Compound  Space group  Method  Modulus of rigidity (Hill average) [GPa]  Young's modulus (Voigt–Reuss–Hill average) [GPa]  Elastic tensor component C$_{11}$ [GPa]  Elastic tensor component C$_{12}$ [GPa]  Elastic tensor component C$_{13}$ [GPa]  Elastic tensor component C$_{33}$ [GPa]
AgHgAsO4  I-4  MACE-MPA-0 (machine-learned potential)  8.35  23.00  46.81  35.56  21.24  39.40